Simulation summary

Formula  Symmetry  Functional  Result
Ti₂PdSn  P4/mmm, No. 123  DFT-r2SCAN  ε″ (interband, 0.5 eV) 34; ε″ (interband, 0.75 eV) 39; ε″ (interband, 1 eV) 32; ε″ (interband, 1.25 eV) 28; ε″ (interband, 1.5 eV) 23; ε″ (interband, 2 eV) 16
Ca₃Ir₂As₄  C2/m, No. 12  DFT-r2SCAN  ε″ (interband, 0.5 eV) 36; ε″ (interband, 0.75 eV) 28; ε″ (interband, 1 eV) 26; ε″ (interband, 1.25 eV) 20; ε″ (interband, 1.5 eV) 16; ε″ (interband, 2 eV) 12
La₃Se₄  I4̄3d, No. 220  r2SCAN+rVV10  ε″ (interband, 0.5 eV) 6.0; ε″ (interband, 0.75 eV) 7.9; ε″ (interband, 1 eV) 5.8; ε″ (interband, 1.25 eV) 2.8; ε″ (interband, 1.5 eV) 2.5; ε″ (interband, 2 eV) 1.5
Fe₂Pd₃Pt  Cmmm, No. 65  DFT-r2SCAN  ε″ (interband, 0.5 eV) 78; ε″ (interband, 0.75 eV) 49; ε″ (interband, 1 eV) 40; ε″ (interband, 1.25 eV) 37; ε″ (interband, 1.5 eV) 34; ε″ (interband, 2 eV) 26
CaMg2Au4  I4/mmm  DFT-r2SCAN  ε″ (interband, 3 eV) 7.0; ε″ (interband, 5 eV) 4.6
Sn₂Se₂S  Immm, No. 71  r2SCAN+rVV10  ε″ (interband, 3 eV) 13; ε″ (interband, 5 eV) 8.9
AgZnGa₂  Pmna, No. 53  DFT-r2SCAN  ε″ (interband, 0.5 eV) 52; ε″ (interband, 0.75 eV) 54; ε″ (interband, 1 eV) 53; ε″ (interband, 1.25 eV) 44; ε″ (interband, 1.5 eV) 58; ε″ (interband, 2 eV) 28
Ta4Ru5Al  P4/mmm  DFT-r2SCAN  ε″ (interband, 3 eV) 26; ε″ (interband, 5 eV) 15
Sc2RuGaC  P4/mmm  DFT-r2SCAN  ε″ (interband, 3 eV) 16; ε″ (interband, 5 eV) 8.9
Hf₂Ni₃Cu₄  C2/m, No. 12  DFT-r2SCAN  ε″ (interband, 3 eV) 13; ε″ (interband, 5 eV) 7.9
Ir2AuBe3  P4/mmm  DFT-r2SCAN  ε″ (interband, 3 eV) 13; ε″ (interband, 5 eV) 7.4
Sc₂ZrRu₅B₂  P4/mbm, No. 127  DFT-r2SCAN  ε″ (interband, 3 eV) 22; ε″ (interband, 5 eV) 14